When a freestanding sheet of SnCu2Cl6 in No. 146 (1 ML) is calculated with rVV10, the hole effective mass m_h* harmonically averaged over directions is 1.647 m₀.
We ran DFT-HSE06 on Zn3Be5Na2P6 in No. 8 (remark: doubtful: it includes the strain energy of another functional's geometry) and found that its formation energy referenced to the R-3m phases of NaBe4P3 and NaZn4P3 is 73.72 meV/atom.